Calculated properties

r2SCAN+rVV10 run on CaBr2·6H2O [P321, no. 150] finished: absolute value of eQV_zz/h at the bromine nucleus = 52.1 MHz, highest NQR transition frequency for Br = 26.1 MHz
DFT-r2SCAN run on PdPt2Zn4 [I4/mmm, no. 139] finished: N_4d(EF) of Pd in states/(eV·Pd atom) = 0.13, N_5d(EF) of Pt in states/(eV·Pt atom) = 0.18, N_3d(EF) of Zn in states/(eV·Zn atom) = 0.005
DFT-r2SCAN run on Y2MgPt3Ge4 [P-4m2] finished: intensity reflection coefficient at 450 nm = 45 %, intensity reflection coefficient at 550 nm = 46 %, intensity reflection coefficient at 633 nm = 45 %, intensity reflection coefficient at 650 nm = 46 %
r2SCAN shifted to the HSE06 gap run on AcZnPuO6 [P312] finished: refractive index in the long-wavelength limit = 2.21, ε∞ = 4.87, refractive index at 589 nm = 2.36, long-wavelength birefringence = 0.063, birefringence value (Δn) at λ = 589 nm = 0.095, Abbe number Vd = 7.9